CsRbPb2Cl6 [P4/mmm]
functional: PBE+D3(BJ)
harmonic mean of the directional hole effective masses: 0.184 m₀

delafossite PtCoO$_{2}$, +1% uniaxial strain along [0001]
functional: DFT (PBE)
mean Fermi speed: 5.952 10⁵ m/s

RbS$_{4}$I [F-43m]
functional: DFT (PBE)
atomic volume: 38.4 Å^3/atom

MnFeNi$_{2}$P$_{2}$ [Pmn2$_{1}$], +2% uniaxial strain along [100]
functional: DFT (LDA)
near-Fermi-level density of states (DOS, window half-width ≈ 0.4 eV): 0.733 states/eV per atom
spin polarization P close to the Fermi level: -43.38 %
maximum site-projected spin moment: 2.406 μ_B